Calculated properties

We ran LAK on r2SCAN geometries on a Zn atom (bonded to 4 O; 3.81 Å from the defect) at an O vacancy holding one H (charge +1; as H on metal; the missing O was bonded to 2 In and 1 Ga; nearest metals Ga at 1.5 Å, In at 2.2 Å, In at 2.7 Å, Ga at 3.5 Å and Ga at 3.6 Å) in a-InGaZnO₄ (cooling rate 270 K/ps) (remark: such values missed their lab check; a learned potential made the glass) and found that its zinc-67 quadrupolar coupling C_Q is -21.9 MHz. We ran HSE06 on r2SCAN+rVV10 geometries on zinc blende Al₀.₆₇Sc₀.₃₃N doped with Ge on 12.5% of cation sites, charge-compensated by cation vacancies on 4.17% of cation sites (fully relaxed, single Al₂₄Sc₁₆Ge₆N₄₈ SQS) (remark: not checked against measurements) and found that its ΔE vs. wurtzite (B4) is 102.2 meV per formula unit. We ran transition-state theory on optB88-vdW//r2SCAN+rVV10 on the reaction HfCl4 → HfCl3* + Cl* at a full inhibitor layer of N,N-dimethylaniline (bound by PhNMe2 → C8H10N* + ½ H2; 2.0 per nm²), less one molecule per cell, on bare W(110) (1.48 nm² cell, gas at 10 Pa) (remark: not checked against measurements; from a constrained structure, not a true saddle; with estimated vibrations) and found that its Arrhenius activation energy of the surface reaction starting from the adsorbed state at 250 °C is 0.35 eV, its log10[k(250 °C)/s⁻¹] for the adsorbed precursor state reacting is 9.7, its lg(k_rev/s⁻¹), T = 250 °C is 12.8 and its log₁₀ of the forward reaction rate per surface site (s⁻¹) at 250 °C, back reaction ignored is 4.1. We ran LC-ωPBE-D3(BJ)/SMD//B3LYP-D4 on the aqueous cleavage of the Si-Si bond of SiH-Si at a corner of a ten-atom cage cut from silicon and capped with H, as on a (111) face (a cluster model of silicon) by water (+3 explicit H2O, pure H2O, associative) (remark: this method missed its lab check) and found that its ΔG‡(25 °C, largest rise from reactants or any earlier minimum) is 151.5 kJ/mol and its lg(k/s⁻¹) per bond from Eyring theory in pure H2O at 25 °C is -13.7. We ran HISS on an N vacancy near the interface of SiO2 on the polar faces of GaN (1.3 Å into the GaN from interface 1, the Ga face, (0001), of GaN against SiO2, at a site bonded to 4 Ga, Fermi level at the VBM of GaN, against N2 molecules) (remark: one site in one model; not checked against measurements) and found that its formation energy of the -2 charge state is 11.80 eV and its formation energy of the -3 charge state is 16.40 eV. When an isolated pair of neutral Ti and Hg atoms (lowest electronic state found, spin-unrestricted) is calculated with scalar-relativistic r2SCAN, the ⟨S²⟩(R = 1.3 Å) is 6.02, the ⟨S²⟩(R = 1.4 Å) is 6.02, the ⟨S²⟩(R = 1.5 Å) is 6.01, the ⟨S²⟩(R = 1.6 Å) is 6.01, the ⟨S²⟩(R = 1.8 Å) is 6.01 and the ⟨S²⟩(R = 2 Å) is 6.01. We ran transition-state theory on r2SCAN+rVV10 on the reaction O-H* + Ti(NMe2)4 → O-Ti(NMe2)3* + HNMe2 (Ti(NMe2)4 = tetrakis(dimethylamido)titanium) on native copper oxide modeled as Cu₂O(100) with 5.6 bridging OH nm⁻² (10 Pa gas pressure, 1.43 nm² cell) (remark: this method missed its lab check on sticking probabilities) and found that its log₁₀ of the net reaction rate per surface site (s⁻¹) at 150 °C, side reactions ignored is 4.2, its log₁₀ of the net reaction rate per surface site (s⁻¹) at 250 °C, side reactions ignored is 4.2, its log₁₀ of the net reaction rate per surface site (s⁻¹) at 350 °C, side reactions ignored is 3.6 and its log₁₀ of the net reaction rate per surface site (s⁻¹) at 450 °C, side reactions ignored is 2.6. We ran DFT-PBEsol on an α-In₂Se₃-structured Ga₂Se₃ single layer (at -4% biaxial strain, in a form with sixfold metals and the middle anion moved along a lattice vector, on the polar form's lattice) (remark: not checked against measurements; the gap closes away from the polar form, so it's sensitive to the k-mesh) and found that its total-energy difference E − E(polar) is 43.41 meV per 5-atom cell. When the etch step (*N)SnF3 + HCl(g) → *NH + SnClF3(g) (HCl breaking the last Sn-N back bond; once the site has reacted with 2 HF; Sn in place of the reacting Si atom; the site also has a dative bond to *NH; the site also has a dative bond to *NH2) on (0001)-oriented β-Si₃N₄ covered by NH₂ and NH species at respective areal densities of 6.0 and 6.0 per nm² (1.50 nm² surface cell) is calculated with r2SCAN+rVV10 (remark: this method missed its lab check on barriers; a higher saddle may lie on the way; the saddle covers only a later part of the step), the forward barrier from the adsorbed state is 0.77 eV, the ΔE‡ measured from the separated reactants is 0.19 eV and the overall activation barrier including desorption (largest uphill energy difference from any state to a later one) is 2.11 eV. We ran r2SCAN on r2SCAN+rVV10 geometries on a C atom (in C8H19HfN2; bonded to H, N, C and Hf) of the adsorbed product of the step O-Hf(NEt2)3* → O-Hf(NEt2)(NEtCHMe)* + HNEt2 (earlier: Hf(NEt2)4 binds at O-H and loses NEt2 as HNEt2) on OH-terminated α-cristobalite SiO₂(101) bearing 4.9 single Si–OH groups per square nanometer (adsorption density 0.61 nm⁻²) (remark: the product may have lower forms) and found that its Bader atomic charge q(C) in the electronic ground state is -0.02 e, its C Bader charge (core-hole state, incl. hole charge) is -0.81 e and its Bader electrons gained by the adsorbate upon core-hole creation (overestimates the charge transfer) is 0.13. We ran PBEsol on HSE06 geometries on an O vacancy (charge 0; 0.9 Å into the amorphous SiO2 from the Si/SiO2 interface at the channel's lower face; nearest its centre are Si at 1.3 Å, Si at 1.4 Å and O at 2.3 Å) in a stack of HfO₂/SiO₂ gate stack on Si(001) (remark: atoms' shifts narrowly missed their lab check; one small model of the interface) and found that its initial-state Si 2p BE with the defect minus that without it, for one atom 1.3 Å from the defect center is -0.10 eV, its initial-state Si 2p BE with the defect minus that without it, for one atom 1.4 Å from the defect center is -0.04 eV, its initial-state O 1s BE with the defect minus that without it, for one atom 2.3 Å from the defect center is 0.11 eV, its initial-state O 1s BE with the defect minus that without it, for one atom 2.5 Å from the defect center is 0.06 eV, its initial-state O 1s BE with the defect minus that without it, for one atom 2.6 Å from the defect center is -0.04 eV and its initial-state O 1s BE with the defect minus that without it, for one atom 2.7 Å from the defect center is 0.03 eV. We ran rev-vdW-DF2 on solid W(NtBu)2(py)2Cl2 (molecular crystal, space group Pna21, 4 formula units per primitive cell) (remark: this method missed its lab check on differences between like compounds; this functional's sublimation energies depend on the pseudopotentials) and found that its electronic energy change on sublimation (no vibrational terms) is 155.4 kJ/mol, its sublimation enthalpy at 298 K, estimated as the static lattice energy magnitude minus 2RT is 150.5 kJ/mol, its cohesive energy of the crystal relative to unrelaxed molecules is 164.4 kJ/mol and its negative of the intramolecular strain energy in the crystal is -8.9 kJ/mol. When HfCl4 adsorbed on amorphous HfO2 with 6.7 F per nm² (coverage 0.84 per nm², intact) is calculated with r2SCAN+rVV10 (remark: one small patch, and a learned potential made the glass; the surface is metastable, as it has a lower form; a bond of the surface opens), the deformation energy of the surface is 1.21 eV, the ΔE_def of the adsorbate is 1.44 eV, the interaction energy (E_int) of the distorted fragments, adsorbate and surface is -4.60 eV, the nonlocal dispersion component of E_ads is -0.53 eV, the ΔZPE_ads is 0.03 eV and the harmonic wavenumber of the highest-frequency adsorbate mode is 378 1/cm. We ran rev-vdW-DF2 on CH3CH2OH adsorbed on Rh(111) (remark: this method missed its lab check on binding energies) and found that its harmonic free energy of adsorption at 10 Pa and 200 °C is 0.45 eV, its harmonic free energy of adsorption at 10 Pa and 300 °C is 0.69 eV and its harmonic free energy of adsorption at 10 Pa and 400 °C is 0.93 eV. We ran ωB97M-V//ωB97X-D3(BJ) on the reaction HfO(g) → Hf(g) + O(g) (remark: not checked against measurements; includes a large, rough spin-orbit shift; an atom's spin-orbit lowering may be too small) and found that its dissociation energy at 0 K is 8.20 eV. We ran r2SCAN ΔSCF on r2SCAN+rVV10 geometries on a C atom (bonded to 2 O, and to Ni of the surface) of intact adsorbed CO2 on bare NiAl (110) substrate (adsorption density 1.08 nm⁻²) (remark: its lab check passed, but had no case like this; at best metastable, as a reacted form is lower) and found that its binding energy Eb of the carbon 1s level with respect to the Fermi energy after calibration to one experimental line is 286.68 eV.